Calculated properties

At the PBEsol level, ordered Na0.5Li0.5GeTaO5 in C2 shows a V/N of 12 Å³ per atom.